SevenNet-0 (machine-learned potential) predicts that hexagonal ZrAuIn in P6₃/mmc, hexagonal has an isotropic shear modulus μ (Hill approximation) of 6.13 GPa, a VRH Young's modulus of 18.02 GPa, a single-crystal elastic constant C11 of 118.8 GPa, a single-crystal elastic constant C12 of 117.0 GPa, a single-crystal elastic constant C13 of 75.03 GPa and a single-crystal elastic constant C33 of 137.5 GPa.

SevenNet-0 (machine-learned potential) predicts that trigonal KLiRhF₆ in P312, trigonal has an isotropic shear modulus μ (Hill approximation) of 10.79 GPa, a VRH Young's modulus of 28.46 GPa, a single-crystal elastic constant C11 of 44.86 GPa, a single-crystal elastic constant C12 of 23.70 GPa, a single-crystal elastic constant C13 of 17.19 GPa and a single-crystal elastic constant C33 of 34.25 GPa.

MACE-MPA-0 (machine-learned potential) gives monoclinic Nb₄Co₃Ni₃Al₂ in Pm, monoclinic an isotropic shear modulus μ (Hill approximation) of 73.44 GPa, a VRH Young's modulus of 194.9 GPa, a highest phonon frequency at q = 0 for the cell used in the calculation of 404.2 cm^-1, a Poisson's ratio (Hill) of 0.327, a polycrystalline longitudinal sound velocity of 5.954 km/s and a speed of sound (shear waves, polycrystal) of 3.018 km/s.

MACE-MPA-0 (machine-learned potential) predicts that orthorhombic La₃Au₂ in Fmmm, orthorhombic has an isotropic shear modulus μ (Hill approximation) of 18.12 GPa, a VRH Young's modulus of 48.22 GPa, a single-crystal elastic constant C11 of 72.36 GPa, a single-crystal elastic constant C12 of 36.93 GPa, a single-crystal elastic constant C13 of 34.82 GPa and a single-crystal elastic constant C33 of 69.21 GPa.

PET-OMat-S (machine-learned potential) gives tetragonal CePdAl₃ an isotropic shear modulus μ (Hill approximation) of 41.81 GPa, a VRH Young's modulus of 107.9 GPa, a single-crystal elastic constant C11 of 133.7 GPa, a single-crystal elastic constant C12 of 49.86 GPa, a single-crystal elastic constant C13 of 67.52 GPa and a single-crystal elastic constant C33 of 139.6 GPa.

SevenNet-l3i5 (machine-learned potential) gives ZrGe2 in P21/m an isotropic shear modulus μ (Hill approximation) of 46.49 GPa, a VRH Young's modulus of 122.1 GPa, a Poisson's ratio (Hill) of 0.314, a polycrystalline longitudinal sound velocity of 4.926 km/s, a speed of sound (shear waves, polycrystal) of 2.567 km/s and an elastic Debye temperature θ_D of 323.0 K.

PBEsol+D3(BJ) predicts that CaSnS2 in P4/mmm has an isotropic shear modulus μ (Hill approximation) of 34.66 GPa, a VRH Young's modulus of 88.61 GPa, a single-crystal elastic constant C11 of 117.5 GPa, a single-crystal elastic constant C12 of 67.10 GPa, a single-crystal elastic constant C13 of 15.21 GPa and a single-crystal elastic constant C33 of 170.0 GPa.

PBEsol predicts that monoclinic La₃Sc₃As₂S in Cm, monoclinic (remark: doubtful: the cells may differ in a second way, such as a distortion that only some of them made, so their differences needn't come from the stated change) has an isotropic shear modulus μ (Hill approximation) of 31.83 GPa and a VRH Young's modulus of 81.44 GPa.

PET-OMAD-S (machine-learned potential) gives tetragonal ZrAu₄ in I4/mmm, tetragonal an isotropic shear modulus μ (Hill approximation) of 29.68 GPa, a VRH Young's modulus of 83.68 GPa and a Poisson's ratio (Hill) of 0.410.

MACE-MPA-0 (machine-learned potential) predicts that Ta2MoCo9 in P-3m1 has an isotropic shear modulus μ (Hill approximation) of 118.5 GPa, a VRH Young's modulus of 303.2 GPa, a single-crystal elastic constant C11 of 405.7 GPa, a single-crystal elastic constant C12 of 151.5 GPa, a single-crystal elastic constant C13 of 130.4 GPa and a single-crystal elastic constant C33 of 427.4 GPa.

SevenNet-0 (machine-learned potential) predicts that tetragonal ordered Al₀.₅In₀.₅N in P4/mmm, tetragonal has an isotropic shear modulus μ (Hill approximation) of 104.7 GPa, a VRH Young's modulus of 274.0 GPa, an enthalpy of mixing ΔH_mix from the Fm3̄m end members InN and AlN of 291.8 meV/atom, a Poisson's ratio (Hill) of 0.309, a polycrystalline longitudinal sound velocity of 7.767 km/s and a speed of sound (shear waves, polycrystal) of 4.085 km/s.

HSE06 gives PbSbO2Cl in Cmcm an isotropic shear modulus μ (Hill approximation) of 25.14 GPa, a VRH Young's modulus of 64.89 GPa, a Poisson's ratio (Hill) of 0.291, a polycrystalline longitudinal sound velocity of 3.511 km/s, a speed of sound (shear waves, polycrystal) of 1.907 km/s and an elastic Debye temperature θ_D of 237.2 K.